Calculated properties

| Formula | Symmetry | System | Method | Lattice parameter along the a axis [Å] | Unit-cell parameter c [Å] | Calculated density [g cm⁻³] | Nearest-neighbor distance averaged over all atoms [Å] | Smallest first-neighbour distance of gold [Å] | Maximum first-shell bond length around gold [Å] |
|---|---|---|---|---|---|---|---|---|---|
| Au2PbBaAs2 | #164 | (11-20) in-plane biaxial strain of +1.6% | DFT-r2SCAN | 4.529 | 8.906 | 9.460 | 2.845 | 2.603 | 2.612 |